Calculated properties

crystal & case & functional & remark & result \\
\hline
hydroxyl-covered monoclinic HfO₂(1̄11) with OH densities of 2.3 nm⁻² (terminal) and 2.3 nm⁻² (bridging) & surface O atom (bonded to 3 Hf, and to Si of the adsorbate; 1.0 Å below the adsorbate-free surface's top heavy atom) beside intact adsorbed SiH3Cl, coverage 0.76 per nm² & r2SCAN on r2SCAN+rVV10 geometries & partly dissociated, with a bond stretched by over 18%; at best metastable, as a reacted form is lower & O Bader charge (ground state) -1.52 e; atoms-in-molecules (AIM) charge on O with the core vacancy present and its charge counted -0.91 e \\
MgO & Pd_Mg, charge +2, atom: O with 1 Pd at 2.03 Å and 5 Mg at 2.14 to 2.25 Å, 2.0 Å from the defect & DFT (r2SCAN) & - & net Bader charge on O in the ground state -1.37 e; shift in the QTAIM atomic charge of O from its value in the defect-free crystal 0.30 e \\